We ran isotropic Eliashberg theory in r²SCAN on the cobalt beryllium boride CoBeB3 [No. 31] (spin-orbit: if heavy) and found that its superconducting temperature by isotropic Eliashberg theory in r2SCAN, with any correction for spin-orbit coupling is 28.7 K. We ran Eliashberg theory (on r²SCAN's linear response, with PBEsol's spin-orbit correction) on TaWB2 [Imma] (spin-orbit: if heavy) and found that its superconducting temperature by isotropic Eliashberg theory in r2SCAN, with any correction for spin-orbit coupling is 3.4 K, its superconducting temperature by anisotropic Eliashberg theory in r2SCAN, with any correction for spin-orbit coupling is 3.6 K, its electron-phonon coupling λ is 0.57, its logarithmic mean energy of the phonons that couple is 25.8 meV, its Sommerfeld coefficient γ in r2SCAN, with any correction for spin-orbit coupling is 5.13 mJ/(mol K²) and its London penetration depth without defects in r2SCAN, with any correction for spin-orbit coupling is 48 nm. When Cu5AgBe3Al [P4mm] (spin-orbit: if heavy) is calculated with isotropic Eliashberg theory in r²SCAN, the superconducting temperature by isotropic Eliashberg theory in r2SCAN, with any correction for spin-orbit coupling is 0.0 K. When Nb5Si3 [I4/mcm] (spin-orbit: if heavy) is calculated with isotropic Eliashberg theory in r²SCAN, the superconducting temperature by isotropic Eliashberg theory in r2SCAN, with any correction for spin-orbit coupling is 0.0 K. We ran isotropic Eliashberg theory in r²SCAN on the lithium magnesium boride LiMg6B2 [No. 156] (spin-orbit: if heavy) and found that its superconducting temperature by isotropic Eliashberg theory in r2SCAN, with any correction for spin-orbit coupling is 0.0 K.